Computed values

DFT (PBEsol) run on intermetallic CsLaHg2Cd2 [P-3m1] finished: electrical resistivity of a square nanowire 8 nm wide at 300 K = 48.2 micro-ohm cm
r2SCAN meta-GGA run on intermetallic TiNbRu2 [Fm-3m] finished: density = 9.42 g/cc, energy relative to competing phases = 43 meV atom⁻¹, energy of cohesion = 6.46 eV per atom, density of states at the Fermi level = 0.84 per eV per atom
r2SCAN meta-GGA run on intermetallic Ta6NbAl [Pmn21] finished: Fermi velocity vF = 2.18 10⁵ m/s
r2SCAN meta-GGA run on Cs2NaLaI6 [Fm-3m] finished: magnetic moment per atom = 0.00 μB per atom